DFT results

the reaction MoCp(CO)2(NO)(g) + 3 NH3(g) → Mo(s) + 4 HCN(g) + 3 CO(g) + 5 H2(g) was studied in optB88-vdW//rev-vdW-DF2 (remark: this method missed its lab check, putting depositions too far uphill), where its electronic reaction energy equals 8.86 eV, its reaction free energy with each gas at 1 bar (200 °C) equals 2.10 eV, its reaction free energy with each gas at 1 bar (300 °C) equals 0.97 eV and its reaction free energy with each gas at 1 bar (400 °C) equals -0.16 eV.